Simulation summary

## MnTa$_{4}$S$_{8}$ (manganese tantalum sulfide) [P6$_{3}$/mmc]
r2SCAN results
bare plasma frequency ω$_{pl}$: 2.13 eV
Fermi velocity v$_{F}$ (rms): 3.03 ×10⁵ m/s
resistivity–mean free path product (ρλ): 34.2 ×10⁻¹⁶ Ω m²
minimum plasma energy ħω_p: 1.28 eV
max. plasma freq.: 2.44 eV
ρ$_{0λ}$ along the best axis: 26.0 ×10⁻¹⁶ Ω m²

## Cu12GaAl3 [P4/mmm]
r2SCAN results
bare plasma frequency ω$_{pl}$: 8.34 eV
Fermi velocity v$_{F}$ (rms): 10.7 ×10⁵ m/s
resistivity–mean free path product (ρλ): 7.80 ×10⁻¹⁶ Ω m²
minimum plasma energy ħω_p: 8.32 eV
max. plasma freq.: 8.34 eV
ρ$_{0λ}$ along the best axis: 7.78 ×10⁻¹⁶ Ω m²

## La$_{2}$Ni$_{3}$ZnAs$_{4}$ (lanthanum nickel zinc arsenide) [P-4m2]
r2SCAN results
bare plasma frequency ω$_{pl}$: 3.00 eV
Fermi velocity v$_{F}$ (rms): 3.83 ×10⁵ m/s
resistivity–mean free path product (ρλ): 23.3 ×10⁻¹⁶ Ω m²
minimum plasma energy ħω_p: 2.41 eV
max. plasma freq.: 3.26 eV
ρ$_{0λ}$ along the best axis: 20.3 ×10⁻¹⁶ Ω m²

## MoNi$_{14}$Cu intermetallic [P4/mmm]
r2SCAN results
bare plasma frequency ω$_{pl}$: 3.10 eV
Fermi velocity v$_{F}$ (rms): 1.89 ×10⁵ m/s
resistivity–mean free path product (ρλ): 13.0 ×10⁻¹⁶ Ω m²
minimum plasma energy ħω_p: 2.23 eV
max. plasma freq.: 3.45 eV
ρ$_{0λ}$ along the best axis: 11.5 ×10⁻¹⁶ Ω m²

## Sc$_{6}$IrGa$_{5}$ intermetallic [Cmmm]
r2SCAN results
bare plasma frequency ω$_{pl}$: 2.55 eV
Fermi velocity v$_{F}$ (rms): 3.83 ×10⁵ m/s
resistivity–mean free path product (ρλ): 34.2 ×10⁻¹⁶ Ω m²
minimum plasma energy ħω_p: 2.43 eV
max. plasma freq.: 2.61 eV
ρ$_{0λ}$ along the best axis: 31.3 ×10⁻¹⁶ Ω m²

## NiRh$_{2}$S$_{2}$ (nickel rhodium sulfide) [Ibam]
r2SCAN results
bare plasma frequency ω$_{pl}$: 1.44 eV
Fermi velocity v$_{F}$ (rms): 2.21 ×10⁵ m/s
resistivity–mean free path product (ρλ): 55.7 ×10⁻¹⁶ Ω m²
minimum plasma energy ħω_p: 1.27 eV
max. plasma freq.: 1.59 eV
ρ$_{0λ}$ along the best axis: 45.3 ×10⁻¹⁶ Ω m²

## YScZn$_{6}$ intermetallic [P4/mmm]
r2SCAN results
bare plasma frequency ω$_{pl}$: 5.56 eV
Fermi velocity v$_{F}$ (rms): 8.36 ×10⁵ m/s
resistivity–mean free path product (ρλ): 13.6 ×10⁻¹⁶ Ω m²
minimum plasma energy ħω_p: 5.54 eV
max. plasma freq.: 5.58 eV
ρ$_{0λ}$ along the best axis: 13.3 ×10⁻¹⁶ Ω m²

## Ti3NbMn [C2/m]
r2SCAN results
bare plasma frequency ω$_{pl}$: 1.78 eV
Fermi velocity v$_{F}$ (rms): 1.46 ×10⁵ m/s
resistivity–mean free path product (ρλ): 24.6 ×10⁻¹⁶ Ω m²
minimum plasma energy ħω_p: 1.49 eV
max. plasma freq.: 1.93 eV
ρ$_{0λ}$ along the best axis: 21.8 ×10⁻¹⁶ Ω m²

## Ca$_{4}$Au$_{3}$Ge (calcium gold germanide) [I4/mmm]
r2SCAN results
bare plasma frequency ω$_{pl}$: 4.08 eV
Fermi velocity v$_{F}$ (rms): 5.80 ×10⁵ m/s
resistivity–mean free path product (ρλ): 18.9 ×10⁻¹⁶ Ω m²
minimum plasma energy ħω_p: 2.52 eV
max. plasma freq.: 4.67 eV
ρ$_{0λ}$ along the best axis: 14.7 ×10⁻¹⁶ Ω m²

## HfMn$_{12}$ intermetallic [C2]
r2SCAN results
bare plasma frequency ω$_{pl}$: 1.16 eV
Fermi velocity v$_{F}$ (rms): 1.29 ×10⁵ m/s
resistivity–mean free path product (ρλ): 53.8 ×10⁻¹⁶ Ω m²
minimum plasma energy ħω_p: 1.11 eV
max. plasma freq.: 1.27 eV
ρ$_{0λ}$ along the best axis: 41.4 ×10⁻¹⁶ Ω m²

## Rb6VP4 [P63mc]
r2SCAN+rVV10 results
bare plasma frequency ω$_{pl}$: 0.49 eV
Fermi velocity v$_{F}$ (rms): 0.55 ×10⁵ m/s
resistivity–mean free path product (ρλ): 130 ×10⁻¹⁶ Ω m²
minimum plasma energy ħω_p: 0.45 eV
max. plasma freq.: 0.57 eV
ρ$_{0λ}$ along the best axis: 100 ×10⁻¹⁶ Ω m²

## TiIrAuZn intermetallic [P4mm]
r2SCAN results
bare plasma frequency ω$_{pl}$: 4.55 eV
Fermi velocity v$_{F}$ (rms): 4.99 ×10⁵ m/s
resistivity–mean free path product (ρλ): 12.9 ×10⁻¹⁶ Ω m²
minimum plasma energy ħω_p: 4.43 eV
max. plasma freq.: 4.60 eV
ρ$_{0λ}$ along the best axis: 11.6 ×10⁻¹⁶ Ω m²

## BaSrCa$_{2}$Pt intermetallic [P4/mmm]
r2SCAN results
bare plasma frequency ω$_{pl}$: 3.02 eV
Fermi velocity v$_{F}$ (rms): 4.90 ×10⁵ m/s
resistivity–mean free path product (ρλ): 27.8 ×10⁻¹⁶ Ω m²
minimum plasma energy ħω_p: 2.97 eV
max. plasma freq.: 3.10 eV
ρ$_{0λ}$ along the best axis: 25.4 ×10⁻¹⁶ Ω m²

## Nb$_{4}$Fe$_{2}$In$_{5}$ intermetallic [P2/m]
r2SCAN results
bare plasma frequency ω$_{pl}$: 2.23 eV
Fermi velocity v$_{F}$ (rms): 3.13 ×10⁵ m/s
resistivity–mean free path product (ρλ): 33.6 ×10⁻¹⁶ Ω m²
minimum plasma energy ħω_p: 1.73 eV
max. plasma freq.: 2.92 eV
ρ$_{0λ}$ along the best axis: 20.3 ×10⁻¹⁶ Ω m²

## TiNi$_{5}$Al$_{4}$ intermetallic [P4/mmm]
r2SCAN results
bare plasma frequency ω$_{pl}$: 5.70 eV
Fermi velocity v$_{F}$ (rms): 5.03 ×10⁵ m/s
resistivity–mean free path product (ρλ): 8.13 ×10⁻¹⁶ Ω m²
minimum plasma energy ħω_p: 4.93 eV
max. plasma freq.: 6.05 eV
ρ$_{0λ}$ along the best axis: 7.13 ×10⁻¹⁶ Ω m²

## ScTi$_{2}$AlN (scandium titanium aluminum nitride) [P4/mmm]
r2SCAN results
bare plasma frequency ω$_{pl}$: 3.52 eV
Fermi velocity v$_{F}$ (rms): 2.98 ×10⁵ m/s
resistivity–mean free path product (ρλ): 12.7 ×10⁻¹⁶ Ω m²
minimum plasma energy ħω_p: 3.33 eV
max. plasma freq.: 3.88 eV
ρ$_{0λ}$ along the best axis: 11.4 ×10⁻¹⁶ Ω m²

## La2ScAu2 [P4/mbm]
r2SCAN results
bare plasma frequency ω$_{pl}$: 2.75 eV
Fermi velocity v$_{F}$ (rms): 2.58 ×10⁵ m/s
resistivity–mean free path product (ρλ): 18.3 ×10⁻¹⁶ Ω m²
minimum plasma energy ħω_p: 2.65 eV
max. plasma freq.: 2.93 eV
ρ$_{0λ}$ along the best axis: 15.2 ×10⁻¹⁶ Ω m²

## LaYPd$_{4}$Sn$_{2}$ intermetallic [R-3m]
r2SCAN results
bare plasma frequency ω$_{pl}$: 4.93 eV
Fermi velocity v$_{F}$ (rms): 5.94 ×10⁵ m/s
resistivity–mean free path product (ρλ): 13.4 ×10⁻¹⁶ Ω m²
minimum plasma energy ħω_p: 4.02 eV
max. plasma freq.: 5.33 eV
ρ$_{0λ}$ along the best axis: 12.1 ×10⁻¹⁶ Ω m²

## HfV$_{6}$Ga$_{6}$ intermetallic [Immm]
r2SCAN results
bare plasma frequency ω$_{pl}$: 2.67 eV
Fermi velocity v$_{F}$ (rms): 2.83 ×10⁵ m/s
resistivity–mean free path product (ρλ): 21.1 ×10⁻¹⁶ Ω m²
minimum plasma energy ħω_p: 2.17 eV
max. plasma freq.: 3.13 eV
ρ$_{0λ}$ along the best axis: 15.5 ×10⁻¹⁶ Ω m²

## Mg3AuAl3Si2 [P-62m]
r2SCAN results
bare plasma frequency ω$_{pl}$: 3.64 eV
Fermi velocity v$_{F}$ (rms): 6.54 ×10⁵ m/s
resistivity–mean free path product (ρλ): 25.6 ×10⁻¹⁶ Ω m²
minimum plasma energy ħω_p: 3.51 eV
max. plasma freq.: 3.87 eV
ρ$_{0λ}$ along the best axis: 23.9 ×10⁻¹⁶ Ω m²

## Sc$_{6}$Rh$_{5}$ intermetallic [Immm]
r2SCAN results
bare plasma frequency ω$_{pl}$: 3.64 eV
Fermi velocity v$_{F}$ (rms): 4.39 ×10⁵ m/s
resistivity–mean free path product (ρλ): 17.5 ×10⁻¹⁶ Ω m²
minimum plasma energy ħω_p: 3.32 eV
max. plasma freq.: 3.82 eV
ρ$_{0λ}$ along the best axis: 15.7 ×10⁻¹⁶ Ω m²

## TaV$_{3}$C$_{2}$ (tantalum vanadium carbide) [Imma]
r2SCAN results
bare plasma frequency ω$_{pl}$: 3.83 eV
Fermi velocity v$_{F}$ (rms): 3.22 ×10⁵ m/s
resistivity–mean free path product (ρλ): 11.3 ×10⁻¹⁶ Ω m²
minimum plasma energy ħω_p: 3.61 eV
max. plasma freq.: 3.99 eV
ρ$_{0λ}$ along the best axis: 10.6 ×10⁻¹⁶ Ω m²

## Y2Ni4Ga3Al [P-4m2]
r2SCAN results
bare plasma frequency ω$_{pl}$: 4.56 eV
Fermi velocity v$_{F}$ (rms): 4.14 ×10⁵ m/s
resistivity–mean free path product (ρλ): 11.0 ×10⁻¹⁶ Ω m²
minimum plasma energy ħω_p: 3.58 eV
max. plasma freq.: 4.98 eV
ρ$_{0λ}$ along the best axis: 9.19 ×10⁻¹⁶ Ω m²

## Ca$_{12}$PdZn$_{6}$ intermetallic [Im-3]
r2SCAN results
bare plasma frequency ω$_{pl}$: 2.43 eV
Fermi velocity v$_{F}$ (rms): 2.79 ×10⁵ m/s
resistivity–mean free path product (ρλ): 26.0 ×10⁻¹⁶ Ω m²